{"formula": "CuS2", "sg": "R-3m", "experiment": "CuS2 (pyrite, Pa-3): superconducting temperature = 1.5 K (single crystal, electrical resistivity)", "xc": "anisotropic Eliashberg theory in PBEsol", "superconducting transition temperature from anisotropic Eliashberg theory [K]": 0.7}
{"formula": "KB4O6F", "sg": "R3", "xc": "r2SCAN, static, by perturbation theory", "static Kurtz–Perry effective NLO coefficient d_KP [pm/V]": 0.70, "maximum static SHG coefficient for parallel polarizations [pm/V]": 1.02}
{"formula": "Mg2Ti3B2O4", "sg": "R-3m", "xc": "r²SCAN", "magnetic moment [μB/atom]": 0.00}
{"formula": "YSbBr6", "sg": "R-3", "xc": "r2SCAN+rVV10", "magnetic moment [μB/atom]": 0.00}
{"formula": "IrAsS", "sg": "Pca21", "xc": "r2SCAN+rVV10", "ΔH_f [eV per atom]": -0.72}
{"formula": "CsAuO2", "sg": "Cmcm", "xc": "r2SCAN+rVV10 with independent particles and r2SCAN+rVV10's gap", "high-frequency dielectric constant ε_∞ in the independent-particle approximation": 4.11, "variation of the optical absorption onset with polarisation [eV]": 1.03}
{"formula": "K2CdSnS4", "sg": "I-4", "xc": "r²SCAN", "magnetic moment [μB/atom]": 0.00}
{"formula": "KBa2SbO", "sg": "P4/mmm", "xc": "r2SCAN+rVV10", "calculated bandgap [eV]": 0.60}